Computed values

Crystal, Case, Method, Remark, Result
"ZrSSe on HfSe2 with the S plane at the interface (S-Zr-Se upward), sliding from AbC AcB to AbC BaC stacking", "site order bottom to top, uppercase = anion, coherently strained layers", optB86b-vdW, not checked against measurements; sensitive to the choice of valence shells, interlayer binding energy in AbC BaC stacking 20.98 meV Å⁻²; sliding barrier out of AbC BaC stacking 14.06 meV per unit cell; energy barrier per unit area for interlayer sliding away from AbC BaC stacking 1.174 meV Å⁻²; sliding barrier out of AbC AcB stacking 10.41 meV per unit cell; peak interlayer shear stress (AbC BaC start) 260 MPa
amorphous SiO2 covered with Si-CH3 at 4.1 per 100 Å², "one impact of a neutral 15 eV Ar atom, normal incidence, aimed 0.1 Å from the highest Si atom, on a line passing 1.28 Å from H 1.7 Å above the top and 1.40 Å from C 0.8 Å above the top, slab at 0 K, depth measured below the host's highest atom, negative above it", r2SCAN molecular dynamics, "the total energy wasn't well conserved; one trajectory, not a mean; a learned potential made the glass", instantaneous slab kinetic energy (t = 46.3 fs) 4.35 eV; instantaneous slab kinetic energy (t = 68.8 fs) 5.91 eV; instantaneous slab kinetic energy (t = 86.8 fs) 7.07 eV; instantaneous slab kinetic energy (t = 104.5 fs) 6.04 eV; instantaneous slab kinetic energy (t = 139 fs) 5.60 eV; instantaneous slab kinetic energy (t = 155.5 fs) 4.87 eV